PET-OMat-S (machine-learned potential) run on Zn3S2Se (P3m1, No. 156), biaxially strained by -1% in the (0001) plane finished: ΔE vs. the undeformed cell = 1.796 meV per atom, mean in-plane stress σ∥ (positive = tensile) = -1.376 GPa
rev-vdW-DF2 run on h-BN (P63/mmc), -1.5% biaxial strain in the (0001) plane finished: ΔE vs. the undeformed cell = 14.12 meV per atom, mean in-plane stress σ∥ (positive = tensile) = -17.32 GPa
PET-OMAD-S (machine-learned potential) run on wurtzite AlN (P63mc, No. 186), -0.5% [1-100] uniaxial strain finished: ΔE vs. the undeformed cell = 0.262 meV per atom, axial stress under uniaxial loading (tensile positive) = -1.588 GPa
GGA-PBE run on Pb2SeTe (R-3m), -0.5% biaxial strain in the (0001) plane finished: ΔE vs. the undeformed cell = 0.364 meV per atom, mean in-plane stress σ∥ (positive = tensile) = -0.321 GPa
GGA-PBEsol run on NiAs-type SnCu, -4.5% uniaxial deformation along [0001], cell otherwise fixed (remark: doubtful) finished: ΔE vs. the undeformed cell = 22.70 meV per atom
GGA-PBE run on La2ZnTi3O10 (I-4m2), +1.6% biaxial strain in the (110) plane finished: ΔE vs. the undeformed cell = 4.384 meV per atom, mean in-plane stress σ∥ (positive = tensile) = 3.664 GPa
PET-OMat-S (machine-learned potential) run on HfTaSi4 (F222), +2.4% shear strain between [100] and [010] finished: ΔE vs. the undeformed cell = 2.844 meV per atom, shearing stress = 2.455 GPa
GGA-PBE run on Ba3CdTa2O9 (P-3m1, No. 164), (0001) in-plane biaxial strain of +1.5%, no out-of-plane cell relaxation finished: ΔE vs. the undeformed cell = 5.771 meV per atom, mean in-plane stress σ∥ (positive = tensile) = 4.243 GPa
PET-MAD-S 1.6 (machine-learned potential) run on Ga8P3As3Sb2 (Pm, No. 6), +3.6% shear, axes [001] and [010] finished: ΔE vs. the undeformed cell = 2.964 meV per atom, shearing stress = 1.161 GPa
PET-OMat-S (machine-learned potential) run on ordered Ge1.5Si1.5N4 (R3, No. 146), biaxially strained by -0.8% in the (10-10) plane finished: ΔE vs. the undeformed cell = 1.857 meV per atom, mean in-plane stress σ∥ (positive = tensile) = -3.534 GPa
PET-MAD-S 1.6 (machine-learned potential) run on hexagonal-diamond Ge, biaxially strained by +2.4% in the (0001) plane finished: ΔE vs. the undeformed cell = 11.23 meV per atom, mean in-plane stress σ∥ (positive = tensile) = 3.113 GPa
PBE+rVV10L run on ordered Ge0.375Si0.625 (P3m1, No. 156), biaxially strained by -1% in the (0001) plane finished: ΔE vs. the undeformed cell = 2.814 meV per atom, mean in-plane stress σ∥ (positive = tensile) = -2.085 GPa
GGA-PBEsol run on Ti3Ta5C4 (P3m1, No. 156), -1.5% [0001] uniaxial strain finished: ΔE vs. the undeformed cell = 3.636 meV per atom, axial stress under uniaxial loading (tensile positive) = -5.562 GPa
GGA-PBEsol run on Cu2InAlO4 (C2/m, No. 12), biaxially strained by -0.5% in the (001) plane finished: ΔE vs. the undeformed cell = 0.553 meV per atom, mean in-plane stress σ∥ (positive = tensile) = -1.504 GPa
SevenNet-0 (machine-learned potential) run on Ti4MoCN4 (Imm2, No. 44), +1.5% [010] uniaxial strain finished: ΔE vs. the undeformed cell = 3.113 meV per atom, axial stress under uniaxial loading (tensile positive) = 6.678 GPa
r²SCAN run on SrGaGeH (P3m1, No. 156), biaxially strained by -2% in the (10-10) plane finished: ΔE vs. the undeformed cell = 6.408 meV per atom, mean in-plane stress σ∥ (positive = tensile) = -2.468 GPa